DFT results

Calculations on Co9 Si4 Sm1 (No. 140) with DFT (r2SCAN) yield a resistivity times mean free path along worst axis of 30.9 ×10⁻¹⁶ Ω m² and a spin polarisation of current of 97 %.
Calculations on B4 Ca1 Ir6 Y1 (No. 47) with DFT (r2SCAN) yield a resistivity times mean free path along worst axis of 25.5 ×10⁻¹⁶ Ω m² and a spin polarisation of current of 9 %.
Calculations on Ca2Ir3PdAs4 (P-4m2) with DFT (r2SCAN) yield a resistivity times mean free path along worst axis of 54.8 ×10⁻¹⁶ Ω m².
Calculations on La2Ir4CuGa3 (P-4m2) with DFT (r2SCAN) yield a resistivity times mean free path along worst axis of 54.1 ×10⁻¹⁶ Ω m².
Calculations on C1 P3 S4 Y8 (No. 166) with DFT (r2SCAN) yield a resistivity times mean free path along worst axis of 21.8 ×10⁻¹⁶ Ω m².
With DFT (r2SCAN), we obtain for Ti5Ru4Cu (P4/mmm) a resistivity times mean free path along worst axis of 24.0 ×10⁻¹⁶ Ω m².
With r2SCAN+rVV10, we obtain for Sb1 Se2 Y3 (No. 71) a resistivity times mean free path along worst axis of 17.8 ×10⁻¹⁶ Ω m².
Calculations on Rh3 Sn2 Zr2 (No. 160) with DFT (r2SCAN) yield a resistivity times mean free path along worst axis of 38.3 ×10⁻¹⁶ Ω m² and a spin polarisation of current of 100 %.
With DFT (r2SCAN), we obtain for Ba6Ga2O (P21/c) a resistivity times mean free path along worst axis of 51.1 ×10⁻¹⁶ Ω m² and a spin polarisation of current of -8 %.
Calculations on Ag4 Ca2 Mg1 Sr1 (No. 166) with DFT (r2SCAN) yield a resistivity times mean free path along worst axis of 19.2 ×10⁻¹⁶ Ω m².
Calculations on Ca2Pt5InAl2 (P4/mbm) with DFT (r2SCAN) yield a resistivity times mean free path along worst axis of 20.3 ×10⁻¹⁶ Ω m².
Calculations on Fe8 Mo3 Ti1 (No. 156) with DFT (r2SCAN) yield a resistivity times mean free path along worst axis of 19.7 ×10⁻¹⁶ Ω m² and a spin polarisation of current of -38 %.
Calculations on AgZn2Al (Pmm2) with DFT (r2SCAN) yield a resistivity times mean free path along worst axis of 12.6 ×10⁻¹⁶ Ω m².
With DFT (r2SCAN), we obtain for Pr2Ni2In (P4/mbm) a resistivity times mean free path along worst axis of 19.6 ×10⁻¹⁶ Ω m².
Calculations on Au3 Ca2 Sn1 Zn4 (No. 115) with DFT (r2SCAN) yield a resistivity times mean free path along worst axis of 38.3 ×10⁻¹⁶ Ω m².
Calculations on Ir1 Ni1 (No. 12) with DFT (r2SCAN) yield a resistivity times mean free path along worst axis of 9.78 ×10⁻¹⁶ Ω m².
Calculations on As2 Hf1 Ti1 (No. 164) with DFT (r2SCAN) yield a resistivity times mean free path along worst axis of 43.9 ×10⁻¹⁶ Ω m².
Calculations on ZrTi4Zn (P4/mmm) with DFT (r2SCAN) yield a resistivity times mean free path along worst axis of 17.0 ×10⁻¹⁶ Ω m².
With r2SCAN+rVV10, we obtain for Pd2CrSe6 (C2/m) a resistivity times mean free path along worst axis of 87.3 ×10⁻¹⁶ Ω m² and a spin polarisation of current of 8 %.
Calculations on Ag2 Co1 Sc5 (No. 55) with DFT (r2SCAN) yield a resistivity times mean free path along worst axis of 36.9 ×10⁻¹⁶ Ω m² and a spin polarisation of current of -15 %.
With DFT (r2SCAN), we obtain for Pt9 Sc1 Zr2 (No. 123) a resistivity times mean free path along worst axis of 26.2 ×10⁻¹⁶ Ω m².
Calculations on Al5 Au7 (No. 12) with DFT (r2SCAN) yield a resistivity times mean free path along worst axis of 16.4 ×10⁻¹⁶ Ω m².
With r2SCAN+rVV10, we obtain for Ni3 Rh1 Te8 (No. 12) a resistivity times mean free path along worst axis of 25.7 ×10⁻¹⁶ Ω m².
Calculations on Al4 La1 Ni2 Sc1 (No. 38) with DFT (r2SCAN) yield a resistivity times mean free path along worst axis of 25.9 ×10⁻¹⁶ Ω m².
Calculations on Al5 Co4 Cr1 (No. 123) with DFT (r2SCAN) yield a resistivity times mean free path along worst axis of 46.4 ×10⁻¹⁶ Ω m².
Calculations on Co2 Cr1 N1 Zn1 (No. 123) with DFT (r2SCAN) yield a resistivity times mean free path along worst axis of 33.7 ×10⁻¹⁶ Ω m² and a spin polarisation of current of 16 %.
With DFT (r2SCAN), we obtain for HfNi2Zn (P63/mmc) a resistivity times mean free path along worst axis of 12.3 ×10⁻¹⁶ Ω m².
Calculations on Ni3ZnSi2 (P1) with DFT (r2SCAN) yield a resistivity times mean free path along worst axis of 22.3 ×10⁻¹⁶ Ω m².
With DFT (r2SCAN), we obtain for Ca3AgGa3 (C2/m) a resistivity times mean free path along worst axis of 31.8 ×10⁻¹⁶ Ω m².
Calculations on Ca1 Fe1 Ge2 Ru1 (No. 119) with DFT (r2SCAN) yield a resistivity times mean free path along worst axis of 24.7 ×10⁻¹⁶ Ω m² and a spin polarisation of current of 34 %.
Calculations on Sc2 Th1 (No. 166) with DFT (r2SCAN) yield a resistivity times mean free path along worst axis of 14.8 ×10⁻¹⁶ Ω m².
Calculations on W2MoCoB3 (Cmcm) with DFT (r2SCAN) yield a resistivity times mean free path along worst axis of 22.6 ×10⁻¹⁶ Ω m².